DFT results

Crystal; System; Functional; Remark; Shortest bond length between an Cl atom of the adsorbate and an Ge atom of the surface [Å]; Largest Mo-Cl bond length change upon adsorption [Å]; Largest Mo-O bond length change upon adsorption [Å]
MoOCl4 on the bare p(2×2)-reconstructed Ge(100) surface with buckled dimers; undissociated, 0.78 molecules/nm²; r2SCAN+rVV10; at best metastable, as a reacted form is lower in r2SCAN+rVV10; 2.39; 0.215; -0.017